| Compound | Space group | System | Functional | Remark | Result |
|---|---|---|---|---|---|
| NiTiSi2 | #123 | titanium-site zirconium (Zr_Ti), Zr doping level: 12.5% | GGA-PBE | - | DOS within ~0.4 eV of E_F 0.501 states/eV per atom |
| TiHfSr2O6 | #87 | (100)-oriented surface, 8.3-Å-thick slab | MACE-MPA-0 (machine-learned potential) | - | specific surface energy 1.07 J/m² |
| Ni3CoH4 | #221 | - | GGA-PBEsol | - | mass density 8.032 g cm⁻³; mean nearest-neighbour (NN) spacing 1.835 Å; unit cell dimension a 3.670 Å; mean separation ⟨d⟩ between nickel and its 6 closest neighbors 1.835 Å; mean separation ⟨d⟩ between cobalt and its 6 closest neighbors 1.835 Å |
| Ti2PbSrO6 | #225 | - | SevenNet-0 (machine-learned potential) | doubtful: the cell and its end members may not have kept one structure | mixing energy relative to SrTiO3 and PbTiO3 in the Pm-3m structure 0.124 meV per atom |
| AuCoSi2 | #31 | (100)-oriented surface, 3.5-Å-thick slab | GGA-PBE | - | mean nearest-neighbour (NN) spacing 2.235 Å; slab thickness d between the centres of the outermost atoms 2.404 Å; shortest interatomic distance 2.136 Å |
| TiSiC2 | #160 | neutral carbon self-interstitial (C_i), 28-atom host supercell, chemical potentials taken from the elemental phases | rev-vdW-DF2 | doubtful: it includes the strain energy of another functional's geometry | defect formation enthalpy ΔH_f 2.65 eV |
| PtNiGeSi | #6 | - | optB88-vdW | - | DOS within ~0.4 eV of E_F 0.336 states/eV per atom; mixing energy relative to Ni2GeSi and Pt2GeSi in the P21/m structure 16.07 meV per atom |
| GaZr2 | #140 | neutral zirconium monovacancy (V_Zr), 24-atom simulation cell | GGA-PBE | - | average outward breathing displacement of the defect's nearest neighbours -0.044 Å; greatest distance moved by any host atom 0.906 Å |
| ε-FeSi | #198 | (001)-oriented surface, 11.1-Å-thick slab | GGA-PBEsol | doubtful | specific surface energy 2.73 J/m² |
| InCuO2 | #156 | (11-20)-oriented surface, 8.6-Å-thick slab | GGA-PBEsol | - | work function φ 4.74 eV |
| AlAs | - | (110) slab, roughly 14 Å in thickness, outermost As sites occupied by N | GGA-PBEsol | - | mean nearest-neighbour (NN) spacing 2.236 Å; vertical distance between the top and bottom atoms 10.65 Å; distance from a substituted site to the nearest host atom in the film 1.859 Å |
| HgCd4SSe4 | #160 | (11-20)-oriented surface, 6.4-Å-thick slab | GGA-PBE | - | ionization energy 5.48 eV |